First-principles data

- rhombohedral ordered SnTe0.25S0.75 (No. 146): r²SCAN+rVV10 bulk modulus B_0 25 GPa
- rhombohedral SrGeTe2 (No. 166): DD-r²SCANH with spin-orbit coupling calculated bandgap 2.01 eV
- NiCu16ZnGe6 (Pm): HSE06 formation energy from the elements -0.04 eV atom⁻¹
- L21 Pd2ZrAl, (331) surface plane: r2SCAN surface energy per unit area 1.67 J m⁻²
- Ti3Si2 (P63/mmc): PBEsol, harmonic minimum PBEsol ω_opt at Γ (< 0 if imaginary) 99 cm⁻¹, ω_max(Γ) (PBEsol, no NAC) 479 cm⁻¹, PBEsol frequency of the softest cell-doubling mode (negative values denote imaginary modes) 63 cm⁻¹, most negative imaginary-mode wavenumber calculated with the PBEsol functional (0 if none) 0 cm⁻¹, maximum phonon frequency (PBEsol) 479 cm⁻¹, PBEsol mean phonon frequency ⟨ω⟩ 267 cm⁻¹
- triclinic ZnGa3TiN5 (No. 1): r²SCANh formation energy from the elements -0.80 eV atom⁻¹
- triclinic Ga7TcSi8O28 (No. 1): HSE06 calculated bandgap 2.74 eV
- tetragonal Fe4CoAs4 (No. 87): r2SCAN highest magnetic moment on any atom 2.55 μB, saturation magnetization 1.01 T, magnitude of the spin polarization at the Fermi level 28 %, energy by which FM order is favored over the best competing order 11.3 meV per magnetic atom
- cubic Ca3Al2F12 (No. 230): r²SCAN+rVV10 formation energy from the elements -4.05 eV atom⁻¹
- monoclinic Bi3Sb2Te2 (No. 12), (20-1) surface plane: r²SCAN+rVV10 surface energy per unit area 0.36 J m⁻²
- CdMo4S8 (P63/mmc): r2SCAN modulus of rigidity 17 GPa, Young's modulus E 41 GPa
- triclinic Cu2C3S3 (No. 2): HSE06 calculated bandgap 0.00 eV
- trigonal Li24Zr15N28 (No. 143): r²SCANh formation energy from the elements -1.37 eV atom⁻¹
- rhombohedral Ti2Ga2O (No. 166), (01-18) surface plane: r2SCAN WF 3.83 eV
- rhombohedral Yb3Cd2As2Se2 (No. 166), neutral V_Se, selenium chemical potential at its upper limit: r2SCAN defect formation enthalpy ΔH_f 5.24 eV
- orthorhombic Ni3Sn2Sb (No. 71): r2SCAN calculated density 8.70 g/cm3, E_hull (compound itself excluded from the hull) 69 meV per atom, crystal binding energy relative to isolated atoms 4.01 eV atom⁻¹, DOS at the Fermi level 0.56 per eV per atom
- triclinic SrSn3Nb8O24 (No. 1): r2SCAN mean atomic volume 13.0 A^3/atom
- orthorhombic digallium trisulfide (No. 36): r²SCAN+rVV10 formation energy from the elements -0.79 eV atom⁻¹ [lab value: Ga2S3 (Cc): formation enthalpy -122.8 kcal/mol, or -1.065 eV/atom (298 K)]
- triclinic Sc17RuTaMo2O36 (No. 1): r2SCAN (remark: the magnetic order is undecided) highest magnetic moment on any atom 1.17 μB, saturation magnetization 0.04 T, energy by which FM order is favored over the best competing order 0.0 meV per magnetic atom
- In15IrO24 (C2): HSE06 mean atomic volume 12.9 A^3/atom
- monoclinic In4Nb7Mo5O24 (No. 6): r2SCAN mean atomic volume 15.1 A^3/atom
- orthorhombic LiPaO3 (No. 20): HSE06 calculated smallest valence-to-conduction band separation at the same k-point 3.75 eV
- orthorhombic CsCuUTeSe2 (No. 63): HSE06 calculated bandgap 1.68 eV
- monoclinic PbVO3(OH) (No. 7): HSE06 calculated smallest valence-to-conduction band separation at the same k-point 3.70 eV
- L21 Co2NbGa, double counting: fixed, kelvin: 600: r²SCAN+DMFT at 600 K with a fixed double counting, paramagnetic energy gap from paramagnetic DMFT 0.0 eV
- LaCoSb2 (P4/nmm): r2SCAN mean atomic volume 24.8 A^3/atom
- monoclinic KNa3B3C21 (No. 8): r2SCAN calculated density 2.08 g/cm3, E_hull (compound itself excluded from the hull) 10 meV per atom, crystal binding energy relative to isolated atoms 6.63 eV atom⁻¹, DOS at the Fermi level 0.08 per eV per atom
- tetragonal Ca4ZnO5 (No. 79): HSE06 (on a learned potential's structures, which DFT didn't relax again where its forces were small, with any size correction from that potential's own relaxations, and in HSE06's lattice) (remark: here with no correction for the supercell's size) O vacancy migration barrier along the lowest-energy path (HSE06) 0.91 eV
- hexagonal Zr3Os3BP2 (No. 189), (10-10) surface plane: PBEsol WF 3.88 eV
- orthorhombic BaSr2La9Cu6N12 (No. 38): r2SCAN formation energy from the elements -1.04 eV atom⁻¹
- cubic ordered Ga0.875Al0.125Sb (No. 216): r²SCAN+rVV10 formation energy from the elements -0.21 eV atom⁻¹
- hexagonal SrIn2As2 (No. 194): HSE06 calculated bandgap 0.19 eV